Calculated properties

PBEsol on r2SCAN geometries gives Bi on Ru's site in amorphous Ru72B28 (mean over sites) (remark: not checked against measurements; a learned potential made the glass) a substitution energy relative to bulk Bi and bulk Ru of 2.03 eV. r2SCAN-D4/SMD//B3LYP-D4 with 12 explicit outer waters predicts that the dissociation of [Ba(C3H3O4)(H2O)8]⁺ into [Ba(C3H2O4)(H2O)6], 2 H2O and H⁺ in aqueous solution (ligand, in any protonation state: malonate) (remark: the same calculation in ωB97M-V/SMD missed its lab check; the method's mean absolute error on like measurements is 2.6 log units) has an acid dissociation constant (pKa) at 25 °C of 4.8. PBE0-D3(BJ)/SMD//B3LYP-D4 gives the reaction HCl + Zr(OH)(OSiH3)3 → SiH3(OH) + ZrCl(OH)(OSiH3)2 in aqueous solution (undissociated solutes at 1 mol L⁻¹ in pure water, no explicit solvent molecules) (remark: checked against only a few measurements) a ΔG of reaction (25 °C) of -23.3 kJ mol⁻¹. HSE06 band edges on the r2SCAN+rVV10 line-up predicts that t-PbTiO3(001) (space group P4mm) between Ru-terminated RuAl(001) electrodes in short circuit (16 cation planes thick, TiO2 bottom and PbO top terminations, RuAl electrodes in the CsCl structure coherently strained to the film, atomically sharp monodomain model, downward polarization (away from the top interface)) (remark: this method missed its lab check; the electrode is strained by up to 8.0%; carriers spilled into the film in r2SCAN+rVV10, so barriers and fields reflect a pinned band edge, not the interface) has a φ_Bn at the interface where P points from the electrode into the film of 0.81 eV, an n-type SBH (polarization into the interface) of 0.24 eV, a hole Schottky barrier height with polarization pointing away from the interface of 2.11 eV and a hole Schottky barrier height with polarization pointing toward the interface of 2.68 eV. HSE06 on r2SCAN geometries predicts that Ta-doped MgZnO2 (Pmc2₁), 6.25% Ta_Mg, 1.3×10²¹ cm⁻³ (ordered alloy, periodic array of neutral dopants, at the undoped r2SCAN lattice, site symmetry 1, no spin-orbit coupling) (remark: not checked against measurements; another form is close in energy, and other methods may prefer it) has a rigid-band Fermi level above the CBM of the pristine host at the same electron density of 1.103 eV and a Fermi-level density of states N(E_F) for the same number of electrons in rigid host bands of 2.2e+21 per eV per cm³. PBE0-D3(BJ)//ωB97X-D3(BJ) gives the reaction of Ir(OH)3F3 with H2O to form Ir(OH)4F2 and HF in the gas phase (remark: the same calculation in ωB97M-V missed its lab check on activation energies; strong spin-orbit coupling is left out) a 298 K activation enthalpy along the spin-quartet route from the free reactants of 145.6 kJ mol⁻¹. DFT (r2SCAN) predicts that an O atom (bonded to 2 In and 1 Ga; 3.70 Å from the defect) at an O vacancy holding one H (charge +1; as H on metal; the missing O was bonded to 2 In and 2 Ga; nearest metals Ga at 1.9 Å, Ga at 2.4 Å, In at 2.4 Å, In at 2.8 Å and In at 3.4 Å) in amorphous In-Ga-Zn-O (In:Ga:Zn = 2:3:1) (remark: not checked against measurements; a learned potential made the glass; without the cell's charged background, about 0.2 eV higher per unit of positive charge; with the core hole its sign may differ) has an initial-state O 1s core-level binding energy shift relative to the O average in the defect-free film of 0.09 eV and an initial-state chemical shift of the O 1s XPS binding energy from the same atom's defect-free value of 0.11 eV. a mean-field microkinetic model on RPBE//rev-vdW-DF2 (worse than guessing on published processes) gives Rh thermal ALD process [RhCl(CO)2]2/SiH4 on Rh(211) (doses: 10 Pa for 2 s then 100 Pa for 10 s, with 5 s purges) (remark: this model missed its lab check; every site acts as a step edge in the model; the model has no sink for the precursor's carbon, so any that stays limits growth; some by-products' volatility is assumed; saturation is unsure, as dense layers rebuild the surface; no growth of Rh, with solid RhSi favoured; that may be false, as this functional puts deposition too far uphill) a net Rh growth per cycle at 100 °C of 0.024 atoms/nm². r2SCAN+rVV10 gives the etch step *InF3 + *O + HF(g) + HF(g) → *InF3-F + *O-H + HF(g) (HF splitting its H-F bond over InF3 and O, with a second HF as the proton's relay) on fluorinated bixbyite In2O3(111), with 10.1 F per nm² (at a site with one In that starts bonded to O at 2.09, O at 2.17, O at 2.29, F at 2.11, F at 2.16 and F at 2.24 Å, 1.78 nm² cell) (remark: the saddle covers only a later part of the step; the surface has many forms, and lower ones may exist) a In-F distance at the transition state (a bond that the reaction forms) of 2.23 Å, a F-H distance at the transition state (a bond that the reaction forms) of 1.48 Å, a O-H distance at the transition state (a bond that the reaction forms) of 1.83 Å, a F-H bond length at the saddle point, shorter of two broken bonds of 0.96 angstrom, a F-H bond length at the saddle point, longer of two broken bonds of 0.97 angstrom and a lower bound for the imaginary wavenumber at the transition state of 225 cm^-1. DFT (r2SCAN) gives InAs (F-43m) with Ca on 3.12% of the In sites (5.6×10²⁰ cm⁻³) (periodic array of neutral dopants, at the undoped r2SCAN+rVV10 lattice, no spin-orbit coupling) (remark: the same calculation in HSE06 missed its lab check) an increase in the optical absorption threshold energy of 0.476 eV, an optical (conductivity) effective mass of holes of 0.550 mₑ and a bare plasma energy of 1.18 eV. optB88-vdW//rev-vdW-DF2 predicts that the reaction Zr(CH3O)(MeCp)2(CH3)(g) + 11/4 [Al(CH3)2Cl]2(g) → ZrAl3(s) + 2/3 Al(CH3)3(g) + 11/6 AlCl3(g) + 11/3 cyclo[C(CH2)CHCHCHCH](g) + CO(g) + 25/2 H2(g) (remark: this method missed its lab check, putting depositions too far uphill) has a reaction energy (electronic) of 17.46 eV, a ΔG_rxn (200 °C, each gas at 1 bar) of 5.90 eV, a ΔG_rxn (300 °C, each gas at 1 bar) of 4.01 eV and a ΔG_rxn (400 °C, each gas at 1 bar) of 2.11 eV. ωB97M-V//ωB97X-D3(BJ) gives the gas-phase dissociation Si(OMe)3(dmp)⁺ → Si(OMe)2(dmp)⁺ + OCH3 (dmp: 3-dimethylaminopropyl) (remark: not checked against measurements) a reaction energy for dissociation at 0 K of 1.46 eV.